Simulation summary

crystal  symmetry  case  theory  remark  result
clean TiN (100) facet  -  reaction [C5H7O2]* + MoOCl4 → Cl* + [C5H7O2]MoOCl3* at a full inhibitor layer of acetylacetone (enol) (bound by Hacac → C5H7O2* + ½ H2; 3.4 per nm²), A = 1.78 nm², P = 10 Pa  transition-state theory on r2SCAN+rVV10  not checked against measurements; each molecule is taken to wait as the bound ion; from a constrained structure, not a true saddle; in the adsorbed product the ligand only bridges to the surface; its electronic state is in doubt; the adsorbed precursor is ionized, so this holds only at about one per cell; the product can fall back, so it assumes a further step that takes 1 s; the top may be a constrained point on the way into the layer; with estimated vibrations  log10 of the net rate per site in s⁻¹, ignoring competing reactions (250 °C) -22.1; log10 of the net rate per site in s⁻¹, ignoring competing reactions (400 °C) -17.5; log10 of the net rate per site in s⁻¹, ignoring competing reactions (550 °C) -14.7
addition reaction WOCl4 + SiH2Cl2 → W(SiH2ClO)Cl5 in the gas phase  -  -  PBE0-D3(BJ)//ωB97X-D3(BJ)  not checked against measurements  activation enthalpy at 298 K (from separated reactants, singlet path) 78.4 kJ/mol
(0001) facet of LaF3  -  reaction La(C2H5)2* + F* + C2H6(g) → La(C2H5)3* + HF(g) at a top La atom (originally bonded to 9 F), 1.33 nm² slab cell  RPBE//r2SCAN+rVV10  not checked against measurements; a state may be metastable  reaction energy of the ligand's uptake 4.23 eV
the gas-phase ion-pair formation e⁻ + PdCpF → PdCp⁺ + F⁻ + e⁻  -  -  PBE0-D3(BJ)//ωB97X-D3(BJ)  not checked against measurements; a ground state's spin is unsure  thermochemical threshold energy at 0 K 7.33 eV
Ge  Fd-3m, No. 227  ordered alloy with B substituting for 1 of 16 Ge atoms, electrically neutral F-43m cell of Ge15B, tensile test along [111], fully relaxed apart from the imposed strain  DFT (r2SCAN)  -  distance between the Ge-B neighbours that the load stretches most (at 12.5% tensile strain) 2.492 Å; distance between the Ge-B neighbours that the load stretches most (at 14.4% tensile strain) 2.671 Å; distance between the Ge-B neighbours that the load stretches most (at 15% tensile strain) 2.735 Å; distance between the Ge-B neighbours that the load stretches most (at 15.6% tensile strain) 2.849 Å; distance between the Ge-B neighbours that the load stretches most (at 16.2% tensile strain) 2.976 Å; distance between the Ge-B neighbours that the load stretches most (at 17.5% tensile strain) 3.185 Å
reaction Co(CO)3(NO)* → Co(CO)3* + NO* on Co/Si-terminated CoSi(100) precovered with 6.8 Cl per nm²  -  slab cell with a surface area of 1.17 nm²  rev-vdW-DF2  this method missed its lab check on clean surfaces' barriers; the surface itself rearranges; the layer rearranges into a higher form than its reference, and a lower one may exist  energy of the transition state relative to the gas-phase reactant -0.05 eV
dissociation of adsorbed AlHF2 into adsorbed AlF2 and H on Mo(110)  -  -  RPBE//rev-vdW-DF2  a bond is so stretched that an adsorbate may be little more than its pieces  activation barrier from the adsorbed reactant 0.02 eV
amorphous Si2N2O (1.7 NH2/nm², 3.4 OH/nm², 3.4 NH/nm²)  -  reaction O-H* + Si2H6 → O-SiH2(SiH3)* + H2, in-plane cell area 1.18 nm²  ωB97M-V//r2SCAN+rVV10 with a CCSD(T) cluster correction  r2SCAN+rVV10 missed its lab check on barriers; its edge-sharing tetrahedra may be unusually reactive; one patch of a glass that a learned potential made; the slab has a lower form  transition-state energy (relative to the separated reactants) 1.14 eV
amorphous Ga-Zn-O with Ga:Zn = 1:1  -  Ga atom (neighbours O at 1.77, 1.80 and 1.81 Å; nearest metal Zn at 2.93 Å; 2.48 Å from the defect) at an O vacancy (charge +2; the missing O was bonded to 1 Ga and 3 Zn; nearest metals Ga at 2.5 Å, Zn at 2.6 Å, Zn at 2.7 Å, Zn at 2.8 Å and Ga at 3.6 Å)  r2SCAN ΔSCF  not checked against measurements; a learned potential made the glass; includes a lasting rearrangement of the glass; without the cell's charged background, about 0.2 eV higher per unit of positive charge  core-level Ga 2p binding-energy shift (relative to its element's mean in the defect-free film) 0.99 eV
amorphous In-Ga-Zn-O (In:Ga:Zn = 3:1:2)  -  O atom (bonded to 1 In, 2 Ga and 1 Zn; 3.07 Å from the defect) at interstitial H (charge -1; as a hydroxyl; nearest metals Ga at 2.4 Å, In at 2.6 Å, Zn at 2.7 Å, In at 2.7 Å and In at 2.9 Å)  DFT (r2SCAN)  such values missed their lab check; a learned potential made the glass; metals trap two of the electrons, and in HSE06 such forms are almost never as stable as charge +1; includes a lasting rearrangement of the glass  quadrupole coupling C_Q of ¹⁷O 2.34 MHz; field-gradient asymmetry η 0.61
the reaction cyclo[CCHCHCHCH]* → cyclo[CCCHCHCH]* + H* on Mo/Si-terminated tetragonal MoSi2(110)  -  -  harmonic transition-state theory on r2SCAN+rVV10//rev-vdW-DF2  the same calculation in rev-vdW-DF2 missed its lab check on barriers  log10 of the forward rate constant in s⁻¹ (200 °C) 9.9; log10 of the forward rate constant in s⁻¹ (300 °C) 10.6; log10 of the forward rate constant in s⁻¹ (400 °C) 11.2; log10 of the backward rate constant in s⁻¹ (300 °C, per site at unit coverages) 3.6
gaseous WMe3  -  name: trimethyltungsten  binary-encounter-Bethe (BEB) theory on Hartree-Fock orbitals with an ωB97M-V threshold  not checked against measurements; Hartree-Fock's electronic state may differ from DFT's  electron-impact ionization rate coefficient (Maxwellian electrons, kT = 2 eV) 7.3e-16 m³/s; electron-impact ionization rate coefficient (Maxwellian electrons, kT = 3 eV) 4.5e-15 m³/s; electron-impact ionization rate coefficient (Maxwellian electrons, kT = 5 eV) 2.5e-14 m³/s; electron-impact ionization rate coefficient (Maxwellian electrons, kT = 10 eV) 1.2e-13 m³/s